Simulation summary

| Crystal | Symmetry | Case | Functional | Remark | Result |
|---|---|---|---|---|---|
| monolayer WSe2 | - | one impact of a neutral 5 eV H atom, normal incidence, on a line 0.51 Å from Se at the top and 1.48 Å from W 1.7 Å below the top, slab at 0 K, depth measured down from the highest host atom, negative above it | r²SCAN molecular dynamics | one trajectory, not a mean | nearest-neighbor distance dNN of the projectile at 0.3 fs 3.15 Å; nearest-neighbor distance dNN of the projectile at 2.3 fs 2.53 Å; nearest-neighbor distance dNN of the projectile at 4.3 fs 1.92 Å; nearest-neighbor distance dNN of the projectile at 6.4 fs 1.33 Å; nearest-neighbor distance dNN of the projectile at 7.8 fs 1.08 Å; nearest-neighbor distance dNN of the projectile at 9.3 fs 1.28 Å |
| amorphous In-Ga oxide (In:Ga = 3:1) | - | O atom (neighbours In at 2.14 Å (which has 4 O), In at 2.21 Å (6 O), In at 2.27 Å (5 O), In at 2.27 Å (6 O); 2.16 Å from the defect) at an O vacancy (charge +2; the missing O was bonded to 3 In and 1 Ga; nearest metals In at 2.1 Å, In at 2.2 Å, In at 2.6 Å, Ga at 2.6 Å and In at 3.6 Å) | r²SCAN with half a core hole | such values missed their lab check; a learned potential made the glass | change in oxygen K-edge X-ray absorption onset energy from that of the same atom without the defect -0.22 eV; centre-of-gravity shift of the O K-edge absorption spectrum with respect to the same atom in the defect-free cell -0.49 eV |
| amorphous In-Ga-Zn oxide (In:Ga:Zn = 1:4:1) | - | Zn atom (bonded to 5 O; 2.18 Å from the defect) at an O vacancy holding two H (charge +2; as one H on metal and a hydroxyl; the missing O was bonded to 1 In, 1 Ga and 1 Zn; nearest metals Ga at 2.0 Å, In at 2.2 Å, Zn at 2.2 Å, Ga at 3.2 Å and Ga at 3.8 Å) | r²SCAN | such values missed their lab check; a learned potential made the glass | C_Q(⁶⁷Zn) 19.7 MHz; η (EFG) 0.74 |
| a 2-atom Ru cluster on monolayer MoTe2 | - | lowest form found, unreacted with the surface | r²SCAN+rVV10 | this method missed its lab check; an atom lies within the surface; includes the cost of raising sunken adatoms to the surface; rests on an intact structure that is metastable against reacting with the surface; the flat form isn't level | Eb = [n E_adatom/slab − E_cluster/slab − (n − 1) E_slab]/n -1.21 eV; energy cost of splitting off one atom as an isolated adatom -2.42 eV |
| zinc-blende ZnSe | - | Zn-site As, defects of charge +1, ignoring scattering from mobile carriers | PBEsol (partly with r²SCAN force constants) + T-matrix and Boltzmann transport | the same calculation in r2SCAN missed its lab check on dopants that give free carriers; the defect's scattering is probably a little low; from a small supercell, whose images affect the defect strongly | defect concentration for a 10% reduction in lattice thermal conductivity at 300 K 1e+19 per cm³; defect concentration for a 50% reduction in lattice thermal conductivity at 300 K 2e+20 per cm³ |
| clean Cu2O(111) | - | surface Cu atom (bonded to O; 0.9 Å below the adsorbate-free surface's top heavy atom; one of 4 alike) beside reacted GaMe3 (split into C2H6Ga (on O) and CH3O (with O from the slab, with no bond to the surface)), surface coverage 0.81 nm⁻² | r²SCAN ΔSCF on r²SCAN+rVV10 geometries | its lab check passed, but had no case like this; another termination may be more stable; the surface is metastable, as it has a lower form; includes a rearrangement of the slab; other products may be lower; less sure for a transition metal in a compound | Cu 2p3/2 chemical shift referenced to the substrate's own Cu 2p3/2 line 0.02 eV; Cu 2p3/2 BE shift from the substrate line (initial-state part only) -0.02 eV; final-state contribution to the Cu 2p3/2 core-level shift relative to the substrate peak 0.04 eV |
| cubic BN | - | O–C defect pair (O_N–C_B), lowest-energy configuration for each charge state | DD-r²SCAN | not checked against measurements | relaxation volume ΔV_rel of the -1 charge state, Fermi energy at the valence band edge 6.1 Å3; relaxation volume in charge state -1 with the Fermi level at the conduction band minimum 5.5 Å3; minimum dE_f/dε over defect orientations for biaxial tensile strain in the (001) plane, q = -1, EF at the VBM -351 meV/%; largest (most positive) strain derivative of the formation energy among defect orientations, (001) biaxial tension, charge state -1, Fermi level at the valence band maximum -30 meV/%; lowest slope of formation energy vs. tensile strain among defect orientations, uniaxial stress along [110], charge -1, Fermi level at the valence band maximum -251 meV/%; maximum strain derivative of the defect formation energy over orientations, uniaxial tension along [110], charge state -1, Fermi level at the VBM 74 meV/% |
| reaction SiCl4* → SiCl3* + Cl* on Si-terminated NbSi2(10-12) precovered with 3.3 N(CH3)2 per nm² | - | slab area 1.53 × 10⁻¹⁴ cm² per cell | RPBE//rev-vdW-DF2 | the search may have missed a lower arrangement of the layer; the reactant is unbound in this method, so this means little | activation energy (Ea) relative to the adsorbed reactant state 1.77 eV |
| Ta(110) (clean surface) | - | ordered monolayer of the phosphonic acid C6H7O3P (R-PO(OH)2 → RPO3H* + ½ H2, R = phenyl) | optB88-vdW on rev-vdW-DF2 geometries | not checked against measurements; a small difference, which magnifies errors; at one density or more, a proton has passed between the heads, so the equation gives their average form; at one density or more, a ring has leant over, and binds through its carbons | reaction energy ΔEr per molecule inserted into the monolayer (from 4.35 to 5.21 molecules/nm², negative if downhill) -1.3 eV |
| clean MgO(100) surface | - | ordered monolayer of the sulfonic acid C18H38O3S (R-SO3H → RSO3* + H*, R = octadecyl, H* on a surface anion) | optB88-vdW on rev-vdW-DF2 geometries | this kind of calculation missed its lab check | most stable coverage by energy per molecule (among 3.25, 3.79 and 4.55) 4.55 molecules/nm² |
| a-In–Ga–Zn–O with cation ratio In:Ga:Zn = 2:3:1 | - | In atom (bonded to 6 O at 2.01 to 2.37 Å), melt-quench model no. 6, without defects | r²SCAN with semicore states | such values missed their lab check, which had only other elements; a learned potential made the glass | ¹¹⁵In NQCC (C_Q) -334 MHz |
| bixbyite In2O3 | Ia-3 | vacancy–Mo defect pair (v_In–Mo_In), In sites with 6 O ligands, mean bond length 2.19 Å, and 6 O ligands, mean bond length 2.19 Å, net spin moment 1 μB when the charge is +3 and 0 μB when it is +2 | HISS | one charge is never the lowest (negative U); a lower electronic state was found; the host also self-traps holes; such barriers missed their lab check, and real ones can be far lower | ΔEb for hole capture, q = +2 (classical, from potential energy curves along the configuration coordinate) 0.02 eV; Marcus activation energy for hole capture by the defect in charge state +2 0.02 eV |
| perovskite SrZrO3 with 2 K for Sr and 1 O vacancy in 8 formula units | - | lowest arrangement found, stress-free, space group Pm | r²SCAN+rVV10 | not checked against measurements | effective co-ordination number of potassium 10.6; max. K displacement from ideal site 0.11 Å; mean zirconium–ligand distance 2.080 Å; minimum Zr bond distance d_min 1.975 Å; effective co-ordination number of zirconium 5.7; max. Zr displacement from ideal site 0.12 Å |
| zinc-blende SiGe | F-43m | Ir on Si's site, an ordered alloy, charge 0, spin 1/2, about C3v symmetry, nucleus: Ge with 1 Ir at 2.39 Å and 3 Si at 2.39 Å, 2.39 Å from the atom with the most spin | PBEsol on HSE06 geometries | - | Voronoi atomic spin population ρ 0.104 electrons |
| Si2N2O | Cmc21 | Si-site Cr, charge 0, spin 1, about C1 symmetry, nucleus: Si with 1 O at 1.62 Å and 3 N at 1.71 to 1.73 Å, 3.14 Å from the atom with the most spin | DD-PBE0 on HSE06 geometries | - | Voronoi atomic spin population ρ 0.007 electrons |
| the aqueous cleavage of the Hf-O bond of Hf(OH)3-OSi(OH)3 (a cluster model of a silicate of Hf) by HCl | - | 3 further explicit waters, etchant at 1 mol/L, its parts already together, a path on which the metal first binds the new group | PBE0-D3(BJ)/SMD//B3LYP-D4 | this method missed its lab check; includes the metal's uptake of water; the metal may hold too few waters; forms with a further bridge, which can be much lower, were left out | ΔG‡ for Hf-O bond cleavage via TS3 measured from the separated reactants at 25 °C -1.9 kJ mol⁻¹ |